Computed values

Task: estimate the r²SCAN+rVV10 result for trigonal Sc4Y2Te9 (space group P-3c1).
Answer: m_e* in the ab plane 1.4 m_0 and m_e* along c 2.5 m_0